DFT results

According to DFT (r2SCAN), Rb3AsO4 (Pnma) has a distance to the next valence band of 0.00 eV. At the DFT (r2SCAN) level, SnNb2O6 (R3m) shows a distance to the next valence band of 0.18 eV.